* La2Mg4PtCu [Amm2]: r²SCAN (remark: metallic, and in good metals electrons carry most of the heat) bulk modulus divided by modulus of rigidity 1.97, longitudinal sound velocity vL 4.08 km/s, shear wave velocity 2.25 km/s, vm 2.50 km/s, θD 260 K, theoretical minimum κL 0.58 W/(m K)
* Y2CuAgGa2 [P3m1]: r²SCAN (remark: metallic, and in good metals electrons carry most of the heat) bulk modulus divided by modulus of rigidity 1.75, longitudinal sound velocity vL 4.70 km/s, shear wave velocity 2.68 km/s, vm 2.97 km/s, θD 325 K, theoretical minimum κL 0.76 W/(m K)
* Sr3Cu2IrO9 [P-3m1]: r²SCAN bulk modulus divided by modulus of rigidity 2.07, longitudinal sound velocity vL 6.03 km/s, shear wave velocity 3.27 km/s, vm 3.65 km/s, θD 477 K, theoretical minimum κL 1.3 W/(m K)
* Sn2ZnZr6 [P-62m]: r²SCAN (remark: metallic, and in good metals electrons carry most of the heat) bulk modulus divided by modulus of rigidity 1.87, longitudinal sound velocity vL 5.17 km/s, shear wave velocity 2.89 km/s, vm 3.22 km/s, θD 341 K, theoretical minimum κL 0.77 W/(m K)
* Al3SnB4O12 [R32]: r²SCAN bulk modulus divided by modulus of rigidity 1.94, longitudinal sound velocity vL 9.14 km/s, shear wave velocity 5.05 km/s, vm 5.63 km/s, θD 806 K, theoretical minimum κL 2.5 W/(m K)
* In6Ni4Sr [I-42m]: r²SCAN (remark: metallic, and in good metals electrons carry most of the heat) bulk modulus divided by modulus of rigidity 1.81, longitudinal sound velocity vL 4.40 km/s, shear wave velocity 2.48 km/s, vm 2.76 km/s, θD 305 K, theoretical minimum κL 0.72 W/(m K)
* CrGaPt2O8 [Cmmm]: r²SCAN (remark: metallic, and in good metals electrons carry most of the heat) bulk modulus divided by modulus of rigidity 2.46, longitudinal sound velocity vL 6.60 km/s, shear wave velocity 3.39 km/s, vm 3.79 km/s, θD 519 K, theoretical minimum κL 1.6 W/(m K)
* VCoRhIr [Pmmm]: r²SCAN (remark: metallic, and in good metals electrons carry most of the heat) bulk modulus divided by modulus of rigidity 1.74, longitudinal sound velocity vL 5.93 km/s, shear wave velocity 3.39 km/s, vm 3.76 km/s, θD 478 K, theoretical minimum κL 1.3 W/(m K)
* MnSrSeO6 [P312]: r2SCAN+U bulk modulus divided by modulus of rigidity 2.01, longitudinal sound velocity vL 6.49 km/s, shear wave velocity 3.55 km/s, vm 3.96 km/s, θD 508 K, theoretical minimum κL 1.4 W/(m K)
* Na2TeBr6 [R-3]: r2SCAN+rVV10 bulk modulus divided by modulus of rigidity 1.81, longitudinal sound velocity vL 2.46 km/s, shear wave velocity 1.39 km/s, vm 1.54 km/s, θD 147 K, theoretical minimum κL 0.30 W/(m K)
* Mn2NiO8 [P-3]: r2SCAN+U+rVV10 bulk modulus divided by modulus of rigidity 1.15, longitudinal sound velocity vL 4.04 km/s, shear wave velocity 2.56 km/s, vm 2.82 km/s, θD 356 K, theoretical minimum κL 0.92 W/(m K)
* C8H17B10NO [P2_1]: r2SCAN+rVV10 bulk modulus divided by modulus of rigidity 2.44, longitudinal sound velocity vL 3.64 km/s, shear wave velocity 1.87 km/s, vm 2.10 km/s, θD 300 K, theoretical minimum κL 0.95 W/(m K)
* C12H12CdO6 [C2/c]: r2SCAN+rVV10 bulk modulus divided by modulus of rigidity 2.16, longitudinal sound velocity vL 3.63 km/s, shear wave velocity 1.94 km/s, vm 2.17 km/s, θD 306 K, theoretical minimum κL 0.94 W/(m K)
* AuBi3S5 [C2/m]: r2SCAN+rVV10 bulk modulus divided by modulus of rigidity 3.12, longitudinal sound velocity vL 3.06 km/s, shear wave velocity 1.45 km/s, vm 1.63 km/s, θD 166 K, theoretical minimum κL 0.39 W/(m K)
* IrV9 [C2/m]: r²SCAN (remark: metallic, and in good metals electrons carry most of the heat) bulk modulus divided by modulus of rigidity 4.18, longitudinal sound velocity vL 5.93 km/s, shear wave velocity 2.52 km/s, vm 2.85 km/s, θD 359 K, theoretical minimum κL 1.1 W/(m K)
* Al2Ga2AgMg2 [C2/m]: r²SCAN (remark: metallic, and in good metals electrons carry most of the heat) bulk modulus divided by modulus of rigidity 4.23, longitudinal sound velocity vL 4.17 km/s, shear wave velocity 1.77 km/s, vm 2.00 km/s, θD 222 K, theoretical minimum κL 0.60 W/(m K)